First-principles data

Nb2TaC3 (No. 10), neutral vacant C site (Va_C) (site 2 of 4), 24-atom cell, μi = μi(pure element) by PBEsol → formation energy 0.3 eV
ordered Ta0.75Nb0.25C (No. 65), neutral Nb-on-Ta antisite defect (Nb_Ta) (site 1 of 2), 32-atom cell, μi = μi(pure element) by PBEsol → formation energy 0.1 eV
GaAlNP (Pmm2), neutral P vacancy, 32-atom cell, from the pure elements by PBE (remark: doubtful: it includes the strain energy of another functional's geometry) → formation energy 0.8 eV
wolframite TaInO4, neutral interstitial Cu atom (Cu_i), 24-atom cell, μi = μi(pure element) by PBEsol (remark: doubtful: it includes the strain energy of another functional's geometry) → formation energy 3.7 eV